Simulation summary

| crystal | space group | theory | V/N [Å3/atom] |
|---|---|---|---|
| La2P3 | R-3m | r2SCAN | 23.6 |
| monoclinic BaOsO4Br | #12 | r2SCAN+rVV10 | 22.3 |
| ThTa4O12 | I4/mmm | r2SCAN | 14.1 |
| tetragonal ordered LiHf0.5Ti0.5PtIn | #115 | r2SCAN | 16.4 |
| Sr2Mg6Zn | C2/m | r2SCAN | 27.6 |
| trigonal CsLiRuCl6 | #149 | r2SCAN+rVV10 | 29.5 |
| orthorhombic FeCu5 | #38 | r2SCAN | 11.6 |
| orthorhombic Sc2Mo4Al3C3 | #63 | r2SCAN | 14.2 |
| orthorhombic Nb3CuN | #63 | r2SCAN | 14.1 |
| orthorhombic Mn3NiRh4 | #47 | r2SCAN | 13.3 |
| triclinic C22H28N4O6 | #2 | r2SCAN+rVV10 | 8.4 |
| tetragonal Ra4NpN5 | #79 | r2SCAN | 21.9 |
| tetragonal La4PdZn3 | #123 | r2SCAN | 26.0 |
| monoclinic NaRhO(AsO4) | #15 | r2SCAN | 11.7 |
| monoclinic ScPdAu4 | #12 | r2SCAN | 17.2 |
| tetragonal NbCo9Al2 | #123 | r2SCAN | 11.8 |